| Formula | Space group | System | Functional | Remark | Result |
|---|---|---|---|---|---|
| pyrite-type GeN<sub>2</sub> | Pa-3 | N-site As (As<sub>N</sub>), 1 of 16 replaced | HSE06 hybrid DFT | doubtful: it includes the strain energy of another functional's geometry | substitutional energy 4.6 eV |
| intermetallic HfCrFeAl | F-43m | (110)-oriented surface, 6.5 Å thick film | MACE-MPA-0 (machine-learned potential) | - | specific surface energy 1.9 J m⁻² |
| lanthanum palladium phosphide (LaPdP) | P6<sub>3</sub>/mmc | La-site Ba (Ba<sub>La</sub>), 1 of 8 replaced | HSE12s | doubtful | DOS near E<sub>F</sub> (about ±0.4 eV) 0.136 states/eV per atom |
| Ge11Si5 | P3m1 | neutral Ge vacancy (site 2 of 11), 48-atom cell, Si-rich | optB86b-vdW | doubtful: it includes the strain energy of another functional's geometry | E<sub>f</sub> 1.6 eV |
| yttrium indium tin carbide (Y<sub>4</sub>InSnC<sub>2</sub>) | P-6m2 | (11-20)-oriented surface, 8.9 Å thick film | r2SCAN meta-GGA | - | ⟨d<sub>NN</sub>⟩ 2.518 Å; height difference between the highest and lowest nuclei in the film 7.128 Å; separation of the closest pair of atoms 2.297 Å |
| lanthanum thallium carbide (La<sub>3</sub>TlC) | Pm-3m | - | GGA-PBEsol | - | DOS near E<sub>F</sub> (about ±0.4 eV) 0.759 states/eV per atom |
| BaPd2P4 | I4/mmm | (100) surface, 13.6 Å film | HSE06 hybrid DFT | doubtful: it includes the strain energy of another functional's geometry | specific surface energy 0.5 J m⁻² |
| Ti8Ta2Rh | P-1 | Nb substituting for Ti (next to 1 Rh, 1 Ta and 9 Ti), 1 in 24 | r2SCAN meta-GGA | - | substitutional energy 0.2 eV |